Computed values

1. trigonal BaPdPt2Si2 in #164: r2SCAN interband contribution to ε2 at 3 eV 8.6, interband contribution to ε2 at 5 eV 6.4
2. Pd8As2Se in C2/m: r2SCAN interband contribution to ε2 at 3 eV 13, interband contribution to ε2 at 5 eV 5.9
3. rhombohedral SrRhCuIn in #160: r2SCAN interband contribution to ε2 at 0.5 eV 27, interband contribution to ε2 at 0.75 eV 17, interband contribution to ε2 at 1 eV 11, interband contribution to ε2 at 1.25 eV 12, interband contribution to ε2 at 1.5 eV 11, interband contribution to ε2 at 2 eV 9.3
4. rhombohedral Y3ScIr8 in #160: r2SCAN interband contribution to ε2 at 0.5 eV 79, interband contribution to ε2 at 0.75 eV 75, interband contribution to ε2 at 1 eV 65, interband contribution to ε2 at 1.25 eV 49, interband contribution to ε2 at 1.5 eV 40, interband contribution to ε2 at 2 eV 45
5. tetragonal TiPd5Sn in #123: r2SCAN interband contribution to ε2 at 0.5 eV 12, interband contribution to ε2 at 0.75 eV 34, interband contribution to ε2 at 1 eV 38, interband contribution to ε2 at 1.25 eV 36, interband contribution to ε2 at 1.5 eV 40, interband contribution to ε2 at 2 eV 46
6. Ge3Te4 in R-3m: r2SCAN+rVV10 interband contribution to ε2 at 0.5 eV 22, interband contribution to ε2 at 0.75 eV 18, interband contribution to ε2 at 1 eV 12, interband contribution to ε2 at 1.25 eV 19, interband contribution to ε2 at 1.5 eV 18, interband contribution to ε2 at 2 eV 25
7. WNi4Pt in F-43m: r2SCAN interband contribution to ε2 at 0.5 eV 83, interband contribution to ε2 at 0.75 eV 93, interband contribution to ε2 at 1 eV 74, interband contribution to ε2 at 1.25 eV 63, interband contribution to ε2 at 1.5 eV 43, interband contribution to ε2 at 2 eV 38
8. cubic Ti4Sb3 in #220: r2SCAN interband contribution to ε2 at 3 eV 13, interband contribution to ε2 at 5 eV 9.2
9. β-LiSn: r2SCAN interband contribution to ε2 at 3 eV 13, interband contribution to ε2 at 5 eV 4.7
10. orthorhombic AgTeBr4 in #66: r2SCAN+rVV10 interband contribution to ε2 at 0.5 eV 12, interband contribution to ε2 at 0.75 eV 5.2, interband contribution to ε2 at 1 eV 5.5, interband contribution to ε2 at 1.25 eV 5.3, interband contribution to ε2 at 1.5 eV 2.9, interband contribution to ε2 at 2 eV 1.8
11. Hf2Zn2Ga in Cmmm: r2SCAN interband contribution to ε2 at 0.5 eV 44, interband contribution to ε2 at 0.75 eV 37, interband contribution to ε2 at 1 eV 40, interband contribution to ε2 at 1.25 eV 32, interband contribution to ε2 at 1.5 eV 23, interband contribution to ε2 at 2 eV 20
12. La2Pt2Ag in P4/mbm: r2SCAN interband contribution to ε2 at 0.5 eV 59, interband contribution to ε2 at 0.75 eV 35, interband contribution to ε2 at 1 eV 38, interband contribution to ε2 at 1.25 eV 27, interband contribution to ε2 at 1.5 eV 18, interband contribution to ε2 at 2 eV 11
13. orthorhombic ZrRhGa in #62: r2SCAN interband contribution to ε2 at 0.5 eV 43, interband contribution to ε2 at 0.75 eV 36, interband contribution to ε2 at 1 eV 37, interband contribution to ε2 at 1.25 eV 33, interband contribution to ε2 at 1.5 eV 30, interband contribution to ε2 at 2 eV 21
14. tetragonal TaNb14In in #123: r2SCAN interband contribution to ε2 at 0.5 eV 110, interband contribution to ε2 at 0.75 eV 70, interband contribution to ε2 at 1 eV 61, interband contribution to ε2 at 1.25 eV 39, interband contribution to ε2 at 1.5 eV 33, interband contribution to ε2 at 2 eV 22
15. orthorhombic Lu6Ni2Sn in #71: r2SCAN interband contribution to ε2 at 3 eV 13, interband contribution to ε2 at 5 eV 6.1
16. orthorhombic Mg2NiIn2 in #72: r2SCAN interband contribution to ε2 at 0.5 eV 114, interband contribution to ε2 at 0.75 eV 64, interband contribution to ε2 at 1 eV 39, interband contribution to ε2 at 1.25 eV 26, interband contribution to ε2 at 1.5 eV 19, interband contribution to ε2 at 2 eV 17
17. rhombohedral ordered Ba0.25Sr0.25Ca0.5Au in #166: r2SCAN interband contribution to ε2 at 0.5 eV 54, interband contribution to ε2 at 0.75 eV 33, interband contribution to ε2 at 1 eV 27, interband contribution to ε2 at 1.25 eV 19, interband contribution to ε2 at 1.5 eV 13, interband contribution to ε2 at 2 eV 5.8
18. monoclinic La2IrPt in #11: r2SCAN interband contribution to ε2 at 0.5 eV 19, interband contribution to ε2 at 0.75 eV 12, interband contribution to ε2 at 1 eV 11, interband contribution to ε2 at 1.25 eV 14, interband contribution to ε2 at 1.5 eV 20, interband contribution to ε2 at 2 eV 25
19. trigonal La3P2S in #164: r2SCAN+rVV10 interband contribution to ε2 at 0.5 eV 2.6, interband contribution to ε2 at 0.75 eV 0.58, interband contribution to ε2 at 1 eV 0.23, interband contribution to ε2 at 1.25 eV 0.13, interband contribution to ε2 at 1.5 eV 0.09, interband contribution to ε2 at 2 eV 2.9
20. rhombohedral Ba2Mg5Zn12 in #166: r2SCAN interband contribution to ε2 at 3 eV 11, interband contribution to ε2 at 5 eV 3.0
21. rhombohedral Hf3Co4Zn in #166: r2SCAN interband contribution to ε2 at 0.5 eV 53, interband contribution to ε2 at 0.75 eV 26, interband contribution to ε2 at 1 eV 14, interband contribution to ε2 at 1.25 eV 12, interband contribution to ε2 at 1.5 eV 16, interband contribution to ε2 at 2 eV 18
22. tetragonal Zr2CoZn in #123: r2SCAN interband contribution to ε2 at 3 eV 16, interband contribution to ε2 at 5 eV 8.8
23. rhombohedral Mg2Cu3Ge in #166: r2SCAN interband contribution to ε2 at 0.5 eV 27, interband contribution to ε2 at 0.75 eV 41, interband contribution to ε2 at 1 eV 55, interband contribution to ε2 at 1.25 eV 55, interband contribution to ε2 at 1.5 eV 35, interband contribution to ε2 at 2 eV 19
24. trigonal TlMnTeO6 in #149: r2SCAN interband contribution to ε2 at 3 eV 4.4, interband contribution to ε2 at 5 eV 3.8
25. tetragonal AgAuBi in #129: r2SCAN interband contribution to ε2 at 3 eV 7.4, interband contribution to ε2 at 5 eV 4.7
26. tetragonal BaEuAg2S2F2 in #99: r2SCAN interband contribution to ε2 at 3 eV 1.2, interband contribution to ε2 at 5 eV 5.0
27. Cr3N2 in I4/mmm: r2SCAN interband contribution to ε2 at 3 eV 13, interband contribution to ε2 at 5 eV 9.4
28. tetragonal La2Ir in #136: r2SCAN interband contribution to ε2 at 3 eV 13, interband contribution to ε2 at 5 eV 8.8
29. tetragonal Sr2CaAg4Zn3 in #115: r2SCAN interband contribution to ε2 at 3 eV 3.8, interband contribution to ε2 at 5 eV 2.9
30. Hf6As2S in C2/m: r2SCAN interband contribution to ε2 at 0.5 eV 47, interband contribution to ε2 at 0.75 eV 41, interband contribution to ε2 at 1 eV 32, interband contribution to ε2 at 1.25 eV 28, interband contribution to ε2 at 1.5 eV 24, interband contribution to ε2 at 2 eV 20
31. hexagonal Y3Ir2PtIn3 in #189: r2SCAN interband contribution to ε2 at 3 eV 15, interband contribution to ε2 at 5 eV 7.3
32. tetragonal Er2MgGe2 in #127: r2SCAN interband contribution to ε2 at 3 eV 15, interband contribution to ε2 at 5 eV 8.9